{"formula": "bare Cu(111)", "case": "C atom (bonded to 2 H and C, and to Cu of the surface; one of 2 alike) of intact adsorbed C2H4, coverage 1.14 per nm²", "xc": "PBEsol ΔSCF on r2SCAN+rVV10 geometries", "Fermi-referenced C 1s XPS binding energy calibrated to a single measured peak [eV]": 284.04}
{"formula": "amorphous InGaZnO4 with 6.9 OH per nm²", "case": "C atom (in a molecule with no bond to the surface; bonded to 3 H and Si; one of 6 alike) of intact adsorbed SiMe3(NHSiMe3), coverage 0.86 per nm²", "xc": "r2SCAN ΔSCF on r2SCAN+rVV10 geometries", "remark": "its lab check passed, but had no case like this; one small patch, and a learned potential made the glass; the surface is metastable, as it has a lower form", "C 1s XPS peak position on a binding-energy scale zeroed at the adsorbate-free surface's vacuum level and calibrated with one measured line [eV]": 289.27}
{"formula": "clean Si-Co-Si trilayer-terminated CoSi2(111)", "case": "C atom (bonded to O, and to Co of the surface) of intact adsorbed CO, coverage = 0.91/nm2", "xc": "RPBE ΔSCF on r2SCAN+rVV10 geometries", "remark": "its lab check passed, but had no case like this", "Fermi-referenced C 1s XPS binding energy calibrated to a single measured peak [eV]": 285.85}
{"formula": "Si(100)-(2×1):F with F–Si–Si–F dimers", "case": "C atom (in C2H5; bonded to 3 H and C) of reacted GaEt3 (split into C4H10FGa (with F from the slab, with no bond to the surface) and C2H5 (on Si)), coverage = 0.85/nm2", "xc": "r2SCAN ΔSCF on r2SCAN+rVV10 geometries", "remark": "its lab check passed, but had no case like this; other products may be lower", "C 1s XPS peak position on a binding-energy scale zeroed at the adsorbate-free surface's vacuum level and calibrated with one measured line [eV]": 290.52}